Simulation summary

## triclinic AgSn12Si16P3 (space group P1)
r²SCAN results
density: 4.30 g/cm3
energy above the lowest-energy combination of other phases: 176 meV atom⁻¹
cohesive energy (E_coh): 3.82 eV per atom

## orthorhombic Sc3OsC4 (space group Immm)
r²SCAN results
density: 6.72 g/cm3
energy above the lowest-energy combination of other phases: 1 meV atom⁻¹
cohesive energy (E_coh): 6.87 eV per atom
N(EF): 0.28 per eV per atom

## 2H-TaS2 (space group P63/mmc)
r2SCAN+rVV10 results
density: 6.89 g/cm3
energy above the lowest-energy combination of other phases: -11 meV atom⁻¹
N(EF): 0.48 per eV per atom
expt.: density = 6.86 g/cm³ (hexagonal)

## BaGaN (space group P4/nmm)
r²SCAN results
density: 5.55 g/cm3
energy above the lowest-energy combination of other phases: 98 meV atom⁻¹
cohesive energy (E_coh): 3.81 eV per atom
N(EF): 0.28 per eV per atom

## monoclinic Na2MnO3 (space group C2/m)
r2SCAN+U results
density: 4.00 g/cm3
energy above the lowest-energy combination of other phases: -68 meV atom⁻¹

## SmPtGe2 (space group Immm)
r²SCAN results
density: 10.30 g/cm3
energy above the lowest-energy combination of other phases: -25 meV atom⁻¹
N(EF): 0.28 per eV per atom

## tetragonal Lu16V15O60(PO4) (space group I-4m2)
r²SCAN results
density: 6.31 g/cm3
energy above the lowest-energy combination of other phases: 1 meV atom⁻¹
cohesive energy (E_coh): 6.63 eV per atom

## orthorhombic Ta3Al (space group Cmcm)
r²SCAN results
density: 13.64 g/cm3
energy above the lowest-energy combination of other phases: 38 meV atom⁻¹
cohesive energy (E_coh): 7.06 eV per atom
N(EF): 0.40 per eV per atom

## orthorhombic calcium monoaluminate (space group Pna21)
r²SCAN results
density: 3.06 g/cm3
energy above the lowest-energy combination of other phases: 13 meV atom⁻¹
cohesive energy (E_coh): 6.26 eV per atom
expt.: CaAl2O4 (P21/c): density = 2.98 g/cm³ (printed as relative density)

## tetragonal Ti3Tc2Ga (space group P4/mmm)
r²SCAN results
density: 7.51 g/cm3
energy above the lowest-energy combination of other phases: -16 meV atom⁻¹
cohesive energy (E_coh): 5.52 eV per atom
N(EF): 0.60 per eV per atom

## Ag16Mg7SnGe8O32 (space group I-4)
r²SCAN results
density: 5.78 g/cm3
energy above the lowest-energy combination of other phases: 88 meV atom⁻¹
cohesive energy (E_coh): 4.26 eV per atom

## CsCl-type PdBe
r²SCAN results
density: 8.62 g/cm3
energy above the lowest-energy combination of other phases: -42 meV atom⁻¹
cohesive energy (E_coh): 4.53 eV per atom
N(EF): 0.46 per eV per atom
expt.: density = 8.54 g/cm³ (X-ray density)

## orthorhombic Rb2KAlP2 (space group Ibam)
r2SCAN+rVV10 results
density: 2.79 g/cm3
energy above the lowest-energy combination of other phases: -13 meV atom⁻¹
cohesive energy (E_coh): 2.87 eV per atom

## tetragonal Al2BiP (space group I-42d)
r2SCAN+rVV10 results
density: 4.81 g/cm3
energy above the lowest-energy combination of other phases: 66 meV atom⁻¹
cohesive energy (E_coh): 3.69 eV per atom

## pyrargyrite (silver orthothioantimonite)
r²SCAN results
density: 5.63 g/cm3
energy above the lowest-energy combination of other phases: 9 meV atom⁻¹
cohesive energy (E_coh): 3.07 eV per atom
expt.: density = 5.85 g/cm³ (pyrargyrite, pure mineral)

## tetragonal Ni5SbTe2 (space group I4/mmm)
PBEsol results
density: 8.49 g/cm3
energy above the lowest-energy combination of other phases: -10 meV atom⁻¹
N(EF): 0.80 per eV per atom

## tetragonal PbPr2Se4 (space group I-42d)
r2SCAN+rVV10 results
density: 7.22 g/cm3
energy above the lowest-energy combination of other phases: 19 meV atom⁻¹
expt.: PbPr2Se4 (cubic, I-43d): density = 7.3531 g/cm³ (calculated from X-ray cell)

## TiRhCu2 (space group P4mm)
r2SCAN+rVV10 results
density: 8.75 g/cm3
energy above the lowest-energy combination of other phases: 99 meV atom⁻¹
cohesive energy (E_coh): 5.06 eV per atom
N(EF): 0.42 per eV per atom

## monoclinic TaVMo2B4 (space group Cm)
r²SCAN results
density: 9.47 g/cm3
energy above the lowest-energy combination of other phases: 16 meV atom⁻¹
cohesive energy (E_coh): 6.79 eV per atom
N(EF): 0.41 per eV per atom

## tetragonal MnFe3Si8 (space group P4/mmm)
r²SCAN results
density: 4.99 g/cm3
energy above the lowest-energy combination of other phases: 67 meV atom⁻¹
cohesive energy (E_coh): 4.75 eV per atom
N(EF): 0.33 per eV per atom

## Li2Cr3TiO8 (space group R-3m)
r2SCAN+U results
density: 4.07 g/cm3
energy above the lowest-energy combination of other phases: 16 meV atom⁻¹
N(EF): 0.31 per eV per atom

## Gd2MoO6 (space group C2/c)
r²SCAN results
density: 7.06 g/cm3
energy above the lowest-energy combination of other phases: -51 meV atom⁻¹
cohesive energy (E_coh): 6.56 eV per atom

## Cs2PbO3 (space group Cmcm)
r²SCAN results
density: 6.37 g/cm3
energy above the lowest-energy combination of other phases: -59 meV atom⁻¹
cohesive energy (E_coh): 3.47 eV per atom

## orthorhombic lanthanum dititanate (space group Cmc21)
r2SCAN+rVV10 results
density: 5.85 g/cm3
energy above the lowest-energy combination of other phases: 6 meV atom⁻¹
cohesive energy (E_coh): 7.17 eV per atom
expt.: La2Ti2O7 (monoclinic layered perovskite, P21): density = 5.78 g/cm³ (theoretical density from unit cell)